compound, space group, functional, calculated smallest same-k valence-to-conduction gap with SOC [eV]
CsBiCr2O8, P-3, r2SCAN meta-GGA, 2.45
AuH5K2, I4mm, r2SCAN meta-GGA, 1.97
Bi2Mg6NP, Fm-3m, r2SCAN meta-GGA, 0.55
RbSnH, P21/m, r2SCAN+rVV10, 0.76